Computed values

r2SCAN predicts that BiPt3Se5 (P31c) has a share of Se p in the states at the Fermi level of 64 %. r2SCAN+rVV10 gives orthorhombic CsLuCuSe3 (Cmcm, no. 63) a share of Se p in the states at the Fermi level of 69 %.